Calculations on Ba2NpO5 (C2/c) with r²SCAN+U yield a net spin moment of 0.00 Bohr magnetons per atom.
Calculations on FrCr5Te8 (C2/m) with r²SCAN+rVV10 yield a net spin moment of 1.07 Bohr magnetons per atom.
Calculations on C₁₀H₈MnN₁₄ (P1̄, no. 2) with r²SCAN+rVV10 yield a net spin moment of 0.00 Bohr magnetons per atom.
Calculations on Sn₂Ir₂Ce (P4/nmm, no. 129) with r²SCAN yield a net spin moment of 0.00 Bohr magnetons per atom.
With r²SCAN, we obtain for Ga₃AuNb₁₂ (Pmmm, no. 47) a net spin moment of 0.06 Bohr magnetons per atom.
Calculations on VFeAsO₆ (P4₂nm, no. 102) with r²SCAN+U yield a net spin moment of 0.00 Bohr magnetons per atom.
With r²SCAN, we obtain for Cd₃Zr (Pm3̄m, no. 221) a net spin moment of 0.00 Bohr magnetons per atom.
With r²SCAN, we obtain for AgNi₄Hf (F4̄3m, no. 216) a net spin moment of 0.00 Bohr magnetons per atom.
With r²SCAN, we obtain for RhTl₂F₆ (P3̄m1, no. 164) a net spin moment of 0.00 Bohr magnetons per atom.
With r²SCAN, we obtain for GaCo₃Sc₄ (P4/mmm, no. 123) a net spin moment of 0.00 Bohr magnetons per atom.
With r²SCAN, we obtain for Mn2Ni5Si (Pbam) a net spin moment of 1.26 Bohr magnetons per atom.
Calculations on Sc5Ni2Ag (I4/mcm) with r²SCAN yield a net spin moment of 0.07 Bohr magnetons per atom.
Calculations on In₂Ba₆NF (Fm3̄m, no. 225) with r²SCAN+rVV10 yield a net spin moment of 0.17 Bohr magnetons per atom.
With r²SCAN, we obtain for Ca₇Ge₆ (Pnma, no. 62) a net spin moment of 0.04 Bohr magnetons per atom.
With r²SCAN, we obtain for Sr8CuAg2 (Cm) a net spin moment of 0.06 Bohr magnetons per atom.
Calculations on Fr2TlCuF6 (Fm-3m) with r²SCAN yield a net spin moment of 0.00 Bohr magnetons per atom.